{"formula": "CsGa2Al2Sb3Te2", "sg": "P-4m2", "xc": "r2SCAN+rVV10", "computed bandgap [eV]": 1.1}
{"formula": "As4B2BeSi(102)", "sg": "No. 82", "xc": "r²SCAN", "specific surface energy [J/m²]": 1.2}
{"formula": "In4RaSe7", "sg": "No. 31", "xc": "HSE", "computed E_g^dir [eV]": 2.03}
{"formula": "Ge2Ir2La4Sn3", "sg": "No. 12", "xc": "Ziman's formula (on r2SCAN's electron-phonon coupling, with PBEsol's spin-orbit correction)", "temperature coefficient of the phonon-limited resistivity at 300 K (r2SCAN, with any spin-orbit correction) [% per K]": 0.339}